Computed values

Calculations on N on O's site in cubic Y2O3 (Ia-3) (charge 0, spin 1/2, about C1 symmetry, nucleus: Y with 5 O at 2.22 to 2.33 Å and 1 N at 2.42 Å, 2.42 Å from the atom with the most spin) with r2SCAN on HSE06 geometries (remark: the isotropic part lacks core polarization) yield an isotropic ⁸⁹Y hyperfine coupling a of -27.1 MHz and an axial ⁸⁹Y hyperfine coupling b (A∥ = a + 2b) of -8.10 MHz.